{"compound": "oxygen at the Σ13 (510)[001] symmetric tilt boundary of body-centered cubic Mo", "system": "solute swapped for a Mo atom 0.8 Å from the plane of the boundary, one per 0.76 nm² of boundary area", "method": "r2SCAN meta-GGA", "remark": "this method missed its lab check; the solute relaxes over 1 Å off that site", "segregation energy from an interstitial site in bulk Mo (negative if bound) [eV]": -2.42}